formula  symmetry  functional  remark  result
ScHf2NbN4  P2/m  r2SCAN meta-GGA  -  states at the Fermi level per eV per atom of its element (Sc 3d) 0.30; states at the Fermi level per eV per atom of its element (Hf 5d) 0.29; states at the Fermi level per eV per atom of its element (Nb 4d) 1.13; states at the Fermi level per eV per atom of its element (N 2p) 0.11
C13H6S12  P-1  r2SCAN+rVV10  -  distance to the next valence band 0.57 eV
Co2CuGa3  P4/mmm  r2SCAN meta-GGA  -  mean Bader basin volume (Co) 12.0 Å³; mean Bader basin volume (Cu) 12.6 Å³; mean Bader basin volume (Ga) 12.1 Å³
Cs2S2O8  P2_1/c  r2SCAN with spin–orbit coupling  -  valence spin splitting 0.00 meV; valence spin splitting coefficient α 0.00 eV Å; conduction spin splitting 0.00 meV; conduction spin splitting coefficient α 0.00 eV Å
Y3MgPd2CuAl2  Amm2  r2SCAN meta-GGA  -  states at the Fermi level 0.63 per eV per atom
L12 Fe3Ga  Pm-3m  r2SCAN meta-GGA  -  field gradient Vzz (Fe) -5.89 ×10²¹ V/m²; field gradient's asymmetry (Fe) 0.00; field gradient Vzz (Ga) 0.00 ×10²¹ V/m²
TlU2O6  Imma  r2SCAN+U shifted to the HSE06 gap  -  refractive index at long wavelengths 2.03; electronic permittivity 4.12; refractive index at 589 nm 2.10; birefringence at long wavelengths 0.025; birefringence at 589 nm 0.030; Abbe number 21
RbTl2ClF2  P21/m  r2SCAN+rVV10  -  computed least direct gap 3.75 eV; computed band gap with spin-orbit coupling 3.21 eV
LaYAu2  P4/mmm  r2SCAN meta-GGA  -  states at the Fermi level per eV per atom of its element (La 5d) 0.77; states at the Fermi level per eV per atom of its element (La 4f) 0.11; states at the Fermi level per eV per atom of its element (Y 4d) 0.68; states at the Fermi level per eV per atom of its element (Au 5d) 0.079
Ca3V2Si3O12  P-1  r2SCAN+U  -  formation energy -3.2 eV per atom
NaCuCrSe3  P21/m  r2SCAN meta-GGA  -  states at the Fermi level per eV per atom of its element (Cu 3d) 0.34; states at the Fermi level per eV per atom of its element (Cr 3d) 0.19; states at the Fermi level per eV per atom of its element (Se 4p) 0.37
TbYNBr3  C2/m  r2SCAN+rVV10 shifted to the HSE06 gap  4f levels left out  onset of direct absorption at 1 per μm 3.29 eV; computed onset above band gap 0.52 eV; onset of direct absorption at 10 per μm 4.92 eV; direct absorption at 589 nm 0.00 per μm; efficiency of an ideal solar cell 0.5 μm thick by direct absorption 1.6 %